Computed values

At the DFT (r2SCAN) level, YPb3 in Pm-3m (r2SCAN structure) shows a ρ₀λ product (constant mean free path approximation) of 10.1 ×10⁻¹⁶ Ω m². At the DFT (PBEsol) level, Ca2Ni3Ge2 in Pmma (r2SCAN structure, axes b < c < a) shows a ρλ along the a axis at constant λ of 17.6 ×10⁻¹⁶ Ω m², a (ρ₀λ)_b, constant mean free path of 12.1 ×10⁻¹⁶ Ω m², a (ρ₀λ)_c, constant mean free path of 63.0 ×10⁻¹⁶ Ω m² and a ρ×λ figure of merit (constant mean free path, from the isotropic average of the conductivity tensor) of 19.3 ×10⁻¹⁶ Ω m². According to DFT (PBEsol), HfCuSi in Pnma (r2SCAN structure, axes b < a < c) has a ρλ along the a axis at constant λ of 13.5 ×10⁻¹⁶ Ω m², a (ρ₀λ)_b, constant mean free path of 22.1 ×10⁻¹⁶ Ω m², a (ρ₀λ)_c, constant mean free path of 22.9 ×10⁻¹⁶ Ω m² and a ρ×λ figure of merit (constant mean free path, from the isotropic average of the conductivity tensor) of 18.4 ×10⁻¹⁶ Ω m². At the LAK level, L12 ScPd3 in Pm-3m (r2SCAN structure) shows a ρ₀λ product (constant mean free path approximation) of 13.6 ×10⁻¹⁶ Ω m². According to DFT (PBEsol), MgAlSi in Pnma (r2SCAN structure, axes b < a < c) has a ρλ along the a axis at constant λ of 31.3 ×10⁻¹⁶ Ω m², a (ρ₀λ)_b, constant mean free path of 9.83 ×10⁻¹⁶ Ω m², a (ρ₀λ)_c, constant mean free path of 12.4 ×10⁻¹⁶ Ω m² and a ρ×λ figure of merit (constant mean free path, from the isotropic average of the conductivity tensor) of 14.0 ×10⁻¹⁶ Ω m². At the r2SCAN + spin-orbit coupling level, ε-NiIn (r2SCAN structure) shows a ρλ along the a axis at constant λ of 33.4 ×10⁻¹⁶ Ω m², a (ρ₀λ)_c, constant mean free path of 6.08 ×10⁻¹⁶ Ω m² and a ρ×λ figure of merit (constant mean free path, from the isotropic average of the conductivity tensor) of 13.4 ×10⁻¹⁶ Ω m². According to DFT (PBEsol), LaAuCd in P-62m (r2SCAN structure) has a ρλ along the a axis at constant λ of 18.8 ×10⁻¹⁶ Ω m², a (ρ₀λ)_c, constant mean free path of 12.3 ×10⁻¹⁶ Ω m² and a ρ×λ figure of merit (constant mean free path, from the isotropic average of the conductivity tensor) of 16.0 ×10⁻¹⁶ Ω m². According to hybrid DFT (HSE06), LaIn3 in Pm-3m (r2SCAN structure) has a ρ₀λ product (constant mean free path approximation) of 12.5 ×10⁻¹⁶ Ω m².